First-principles data

bare Mo(110) surface, surface Mo atom (bonded to 10 Mo, and to 2 C and Ni of the adsorbate; 0.1 Å above the adsorbate-free surface's top heavy atom; one of 2 alike) beside reacted NiCp2 (split into C10H9Ni (on Mo) and H (on Mo)), coverage 0.89 per nm² | PBEsol ΔSCF on r²SCAN+rVV10 geometries (remark: its lab check passed, but had no case like this; other products may be lower) | binding energy of the Mo 3d5/2 photoemission line (zero at the Fermi level, calibrated using one measured line): 227.71 eV | Mo 3d5/2 chemical shift referenced to the substrate's own Mo 3d5/2 line: -0.19 eV